DFT results

With harmonic transition-state theory on optB88-vdW//rev-vdW-DF2, we obtain for CHCCC(a) → CHC(a) + C2(a) on the ruthenium (0001) surface (remark: the same calculation in rev-vdW-DF2 missed its lab check on barriers) a base-10 logarithm of the forward reaction rate constant in s⁻¹ at 200 °C of -1.0, a base-10 logarithm of the forward reaction rate constant in s⁻¹ at 300 °C of 1.4, a base-10 logarithm of the forward reaction rate constant in s⁻¹ at 400 °C of 3.1 and a base-10 logarithm of the per-site reverse rate constant in s⁻¹ at 300 °C and unit coverages of 0.1. Calculations on the reaction MoO2Cl2* → MoO2Cl* + Cl* on Mo(321) with harmonic transition-state theory on rev-vdW-DF2 (remark: this method missed its lab check on barriers; it probably has a faster way to split; no saddle, as the path falls straight to the products) yield a base-10 logarithm of the forward reaction rate constant in s⁻¹ at 200 °C of 11.0, a base-10 logarithm of the forward reaction rate constant in s⁻¹ at 300 °C of 11.3, a base-10 logarithm of the forward reaction rate constant in s⁻¹ at 400 °C of 11.6, a base-10 logarithm of the per-site reverse rate constant in s⁻¹ at 300 °C and unit coverages of 5.2 and a log10 of the reaction probability per gas-surface collision at 300 °C of 0.0.